Simulation summary

With r2SCAN with semicore states, we obtain for an O atom (bonded to 1 Ga and 2 Zn at 1.80 to 1.98 Å) in amorphous InGaZnO4 (quenched sample no. 8, free of defects) (remark: such values missed their lab check; a learned potential made the glass) a ¹⁷O C_Q of 4.55 MHz.

Calculations on an O atom (bonded to 2 Ga at 1.77 to 1.80 Å) in amorphous Ga2O3 (quenched sample no. 4, free of defects) with HSE06 on r2SCAN geometries (remark: such values missed their lab check; a learned potential made the glass) yield a ¹⁷O C_Q of -4.52 MHz.

With HSE06 on r2SCAN geometries, we obtain for an O atom (of a hydroxyl; neighbours Ga at 2.08 Å (which has 5 O), Ga at 2.10 Å (5 O), Ga at 2.14 Å (5 O); H at 0.970 Å; 0.97 Å from the defect) at interstitial H (charge +1; as a hydroxyl; nearest metals Ga at 2.5 Å, Ga at 2.5 Å, Zn at 2.5 Å, Zn at 2.5 Å and Ga at 2.6 Å) in amorphous Ga-Zn oxide (Ga:Zn = 5:1) (remark: such values missed their lab check; a learned potential made the glass; includes a lasting rearrangement of the glass) a ¹⁷O C_Q of -5.59 MHz and an EFG asymmetry parameter η of 0.10.